DFT results

Within GFN1-xTB (tight binding), C3N4Ti7 (I4mm) is found to have a V/N of 9 Å^3/atom.

AlGa3P4 (Cm) (-1% (010) biaxial strain) was studied in SevenNet-0 (machine-learned potential), where its V/N equals 21 Å^3/atom.